Computed values

(010) monoclinic Zn3SeS2 surface (Cc, No. 9) / r²SCAN+rVV10 / ionization potential (IP): 6.20 eV